First-principles data

Q: What does DFT (r2SCAN) give for MgP2 in P43212?
A: The incompressibility is 58 GPa.

Task: estimate the r2SCAN+U result for double perovskite MnNiTb$_{2}$O$_{6}$.
Answer: incompressibility 196 GPa

Q: What does r2SCAN+rVV10 give for Sr4Pt3Cu in Pmm2?
A: The incompressibility is 52 GPa.

Task: estimate the DFT (r2SCAN) result for Mg$_{5}$BaGe$_{2}$ in Immm, no. 71.
Answer: incompressibility 44 GPa

Task: estimate the r2SCAN+rVV10 result for Mg3P2 in Ia-3.
Answer: incompressibility 63 GPa

Task: estimate the DFT (r2SCAN) result for CuCo$_{16}$Si$_{15}$ in Fm$\bar{3}$m, no. 225.
Answer: incompressibility 238 GPa

Q: What does DFT (r2SCAN) give for In$_{2}$Rb$_{4}$S$_{5}$ in P$\bar{1}$, no. 2?
A: The incompressibility is 19 GPa.

Q: What does DFT (r2SCAN) give for Ru$_{3}$Sc$_{3}$BP$_{2}$ in P$\bar{6}$2m, no. 189?
A: The incompressibility is 186 GPa.